Simulation summary

1. Li2Ba2(SO4)3 (100) surface in P2_13: r2SCAN E_vac − E_VBM 7.17 eV
2. Ag2HgAl2 in I4/mmm: r2SCAN+rVV10, from the Fermi surface mean plasma frequency 8.06 eV
3. Ca2Be3N3F in Cmce, temperature: 300, grain: 20: r2SCAN lattice thermal conductivity κL in the c direction at 300 K from the phonon BTE with the r2SCAN functional 9.83 W/(m·K)
4. CaHgTi2O6 in P4_2/nmc: r2SCAN mean atomic volume 11.3 A^3/atom
5. Zr2BSe in R-3m: r2SCAN mean atomic volume 17.6 A^3/atom
6. LiAl3GeSb2 in Imm2, temperature: 300, carriers: holes, doping: 19: r2SCAN effective polar-mode energy Epo 39 meV, longitudinal elastic constant supplied to AMSET 110 GPa
7. AgHg2GaSCl3 in C2/m: a learned potential, on a structure that the potential relaxed and DFT didn't volume after relaxation with a machine-learning interatomic potential instead of DFT 27.56 A^3/atom, E_f (MLIP energy and geometry, not DFT-relaxed) -0.670 eV per atom, energy relative to competing phases from a machine-learning potential, on a geometry optimized with the potential but not with DFT 105 meV per atom
8. TiV5O8 in Cm: r2SCAN+U (remark: the magnetic order is undecided) net spin moment 0.07 μ_B/atom
9. CaPbSe2 in R-3m: r2SCAN+rVV10 density ρ 6.12 g/cc, decomposition energy ΔEd (compound minus competing phases) 17 meV per atom, cohesive energy of the solid 4.17 eV per atom
10. Lu2HfS5 in C2/m: r2SCAN+rVV10 calculated band gap 1.70 eV
11. wurtzite AlN in P6_3mc: a fit to the RPA's screening (on r2SCAN's bands) range-separation parameter μ 1.38 Å⁻¹
12. BaHgGeTe4 in Ama2: r2SCAN heat of formation -0.71 eV per atom
13. ZnSnO2 in C2/m: r2SCAN B0 48 GPa
14. Pb2Bi2O7 in Cc, temperature: 300: Boltzmann equation in the hybrid HSE06 mean relative phonon linewidth at 300 K (HSE06) 8.3 %
15. Ti3BeB5 in R32: r2SCAN heat of formation -0.95 eV per atom
16. Bi2O2Te in I4/mmm: r2SCAN+rVV10 B0 84 GPa
17. Ba2PtTiO6 in Fm-3m: G0W0 from r2SCAN onset of fast impact ionization (II) by conduction electrons in one-shot GW 4.9 eV, calculated Eg (G0W0, as used in the ionization rates) 2.56 eV, G0W0 onset energy for rapid impact ionization by hot holes 4.6 eV, G0W0 electron lifetime at 15 eV above the CBM 1.28 fs
18. V15F32 in P-1: r2SCAN elastic shear modulus 47 GPa, elastic modulus 124 GPa
19. Bi2OSe2 in P4/nmm: r2SCAN+rVV10 interlayer sliding barrier 14.64 meV/Å^2, sliding barrier ΔE_slide (larger value if there are two inequivalent gaps) 14.64 meV/Å^2
20. Mg2AsH in I-42d: r2SCAN calculated band gap 0.54 eV
21. ZnGa2SnAs4 in I-42m, (103) surface: r2SCAN+rVV10 specific surface energy 0.89 J m⁻²
22. Zr2Co in I4/mcm: a calculation of the electrons' pair interaction (RPA screening on LDA's bands) screened Coulomb interaction parameter μ 0.35
23. Lu2PtTe2 in R-3m: r2SCAN+rVV10 heat of formation -1.11 eV per atom
24. W7MoSe16 in P-6m2: r2SCAN+rVV10 mean atomic volume 20.7 A^3/atom